Within LDA, a (11-20)-oriented surface of TiSi₃C₄ (P3m1, No. 156) (6.3 Å film) (remark: doubtful: it includes the strain energy of another functional's geometry) is found to have a surface energy γ of 2.50 J m⁻².